Cs2Ca2BiSb in P4mm, tetragonal
functional: r2SCAN+rVV10
K/G: 2.18
longitudinal sound velocity: 2.66 km/s
transverse elastic wave velocity vt: 1.42 km/s
Debye-averaged speed of sound: 1.59 km/s
ΘD: 134 K
minimal lattice thermal conductivity (k_min): 0.25 W/(m K)

Hf6Sn2C in Fm-3m, cubic
functional: DFT-r2SCAN
atomic volume: 19.7 Å³/atom

C16H14O4 in P-1, triclinic
functional: r2SCAN+rVV10
⟨V_Bader⟩(C): 8.7 Å^3
⟨V_Bader⟩(H): 5.8 Å^3
⟨V_Bader⟩(O): 16.4 Å^3

C4H5N2SCl in Cmcm, orthorhombic
functional: r2SCAN+rVV10
absolute value of the nuclear quadrupole coupling constant of sulfur: 32.5 MHz
highest S NQR frequency: 18.7 MHz
zz component of the Cl electric-field-gradient tensor in its principal axis system: 5.43 ×10²¹ V/m²
EFG asymmetry parameter η at the Cl site: 0.26
absolute value of the nuclear quadrupole coupling constant of chlorine: 10.7 MHz
highest Cl NQR frequency: 5.43 MHz